Crystal, Symmetry, Case, Theory, Result
trigonal Pt2GaAl2, P3m1, -, MACE-MPA-0 (machine-learned potential), formation energy -0.87 eV per atom
orthorhombic K3SbS4, -, (001) plane strained biaxially by +2%, DFT (PBE), computed smallest direct gap 2.178 eV
hexagonal Na3As, P63/mmc, -, DFT (PBEsol), elastic constant C44 10.30 GPa; Poisson's ratio (Hill average) 0.253; longitudinal speed of sound in a polycrystal 4.183 km/s; transverse speed of sound in a polycrystal 2.405 km/s; elastic Debye temperature 272.9 K
monoclinic ScInAl2N4, Pm, (100) plane strained biaxially by +0.5%, SevenNet-l3i5+D3(BJ) (machine-learned potential), volume 12.5 Å³ per atom
Sb2Te3, -, free-standing 2D crystal, PBE+D3(BJ), ionization energy 4.90 eV
γ-TaNO, -, -, DFT (PBEsol), electron effective mass 1.12 electron masses
LiCu3Al4O8, C2, -, PBE0, computed smallest direct gap 3.839 eV
La2ScAlO6, R-3, -, DFT (PBEsol), volume 11.9 Å³ per atom